DFT results

Task: estimate the r2SCAN+rVV10 result for a free-standing AlN (100) thin film of 6 cation layers (body-centred tetragonal, P42/mnm) (2 H2O adsorbed per side per 33 Å², (2×1) surface unit cell, indices of the 5.3 × 5.3 × 3.1 Å bulk cell) (remark: not checked against measurements).
Answer: σ_surf along the 6.19 Å cell vector (tension-positive convention) 2.55 N/m, in-plane surface stress normal to the 6.19 Å lattice vector (positive = tensile) 3.15 N/m and magnitude of the shear component of the surface stress along the 6.19 Å axis 0.34 N/m